First-principles data

* the reaction SiH3N(CH3)2* → N(CH3)2* + SiH3* on Ru/Si-terminated CsCl-type RuSi(110): rev-vdW-DF2 (remark: this method missed its lab check; the saddle has no imaginary mode on a rigid slab; it probably has a faster way to split) activation barrier relative to the adsorbed reactant 1.11 eV, saddle-point energy with respect to the gaseous reactant -1.00 eV
* cubic indium oxide, F dopant on an O site, q = +1, n_def = 1 × 10²⁰ cm⁻³, no scattering by free carriers: PBEsol (partly with r2SCAN force constants) + T-matrix and Boltzmann transport (remark: the same calculation in r2SCAN missed its lab check on dopants that give free carriers; the defect's scattering is probably a little low; the change in the bonds probably reaches beyond the atoms calculated) κ_lat(200 K) 21.2 W m-1 K-1, κ_lat(400 K) 9.02 W m-1 K-1, κ_lat(600 K) 5.99 W m-1 K-1